DFT results

At the TM level, full-Heusler MnRh2Sb [Fm-3m] shows a calculated band gap Eg of 0.0 eV. According to DFT (PBEsol), AgTi2As3 [P-4m2] has a C33 of 194.1 GPa, a C44 of 15.21 GPa and a ν (Hill average) of 0.355. According to rev-vdW-DF2, monoclinic KNaCdO2 [C2/m] (remark: doubtful: it includes the strain energy of another functional's geometry) has a formation energy of -1.3 eV/atom. According to rVV10, hexagonal VS2 (vanadium disulfide) [P6_3/mmc] (lattice fixed to that of NbS2) has a largest local magnetic moment (spin contribution) of 1.013 μB.